{"compound": "CoAgAl", "space_group": "I4mm, #107", "system": "uniaxial [001] strain of -0.8%", "method": "PBE", "volume [Å3/atom]": 14.0}
{"compound": "Ta3RuS7Se", "space_group": "P3m1, #156", "method": "PBE+D3(BJ)", "crystallographic density D_x [g cm⁻³]": 7.256, "mean nearest-neighbour (NN) spacing [Å]": 2.450, "lattice parameter along the a axis [Å]": 3.321, "lattice constant c [Å]": 22.70, "mean distance between the ruthenium site and the 6 closest atoms [Å]": 2.371}
{"compound": "GaSb", "space_group": "F-43m, #216", "system": "constrained to the InSb lattice", "method": "LDA", "Hill-averaged shear modulus G_H [GPa]": 24.51, "Hill-averaged Young's modulus [GPa]": 51.83, "single-crystal elastic constant C11 [GPa]": 45.96, "single-crystal elastic constant C12 [GPa]": 6.28, "single-crystal elastic constant C44 [GPa]": 28.24, "isotropic Poisson ratio (VRH)": 0.057, "measured": "unstrained GaSb (sphalerite, F-43m): Young's modulus = 76 GPa, Poisson's ratio = 0.3; unstrained GaSb (zincblende, F-43m): shear modulus = 35.4 GPa (isotropic polycrystal average)"}
{"compound": "CoNiAl2", "space_group": "P4/mmm, #123", "system": "under +3% shear between [100] and [001]", "method": "PW91", "total magnetic moment per atom [μB/atom]": 0.14}